DFT results

At the BEEF-vdW level, a (1 1 0) slab of La₅InSe₄ in #87 (13.7 Å film) shows a work function Φ of 2.79 eV. At the LDA level, a (1 0 0) slab of LaCuCoP₂ in #119 (7.9 Å film) shows a work function Φ of 4.12 eV. At the HISS level, a (100) film of La₂NBi (about 7 Å thick, with Y for the outermost La) shows a work function Φ of 3.16 eV. At the HSE06 level, the (11-20) surface of CoNi2Cu in R-3m (3.7 Å film) shows a work function Φ of 4.17 eV. At the LDA level, a (1 0 0) slab of MgZrRh in #129 (6.5 Å film) shows a work function Φ of 2.90 eV. According to HSE06, a (112̄0) slab of GaB₂P₂Sb in #156 (5.4 Å film) (remark: doubtful) has a work function Φ of 5.19 eV. According to r2SCAN, a (1 0 1) slab of Pt₂Ni₃ in #139 (10.6 Å film) has a work function Φ of 4.69 eV. According to HSE06, a (1 1 0) slab of CaPtPdIn in #216 (9.4 Å film) (remark: doubtful) has a work function Φ of 3.11 eV.